First-principles data

oxygen interstitial (O_i) in a-In-Ga-Zn-O with In:Ga:Zn = 2:1:1, at a site where it rests at charge 0 as a peroxide ion, with O bonded to In at 2.25 Å, In at 2.38 Å, In at 2.43 Å, and O bonded to In at 2.27 Å, Ga at 2.34 Å, In at 2.47 Å, Fermi level at the conduction band minimum, against ½O2 by r2SCAN meta-GGA (remark: a learned potential made the glass; not checked against measurements, and a related check on crystals missed; one site in one model) -> E^f (q = 0) 0.39 eV
Al replacing Ga, plus added H, near the interface of an amorphous Al2O3 layer on amorphous InGaZnO4, within non-crystalline InGaZnO4, 6.3 Å from interface no. 1 by HSE06 hybrid DFT (remark: one site in one model) -> net magnetic moment (spin only) in charge state +1 0.00 μ_B
surface dissociation step C2H6(ad) → 2 CH3(ad) on iridium(111) by rev-vdW-DF2 (remark: not checked against measurements) -> surface reaction energy ΔE, each adsorbate in its own cell 0.03 eV
BCl(a) → B(a) + Cl(a) dissociation step on the Ru(0001) facet by harmonic transition-state theory on optB88-vdW//rev-vdW-DF2 (remark: the same calculation in rev-vdW-DF2 missed its lab check on barriers) -> log10 kf(200 °C) in s⁻¹ 5.1, log10 kf(300 °C) in s⁻¹ 6.4, log10 kf(400 °C) in s⁻¹ 7.2, 300 °C reverse rate constant per site at unit coverages, log10(k/s⁻¹) 4.7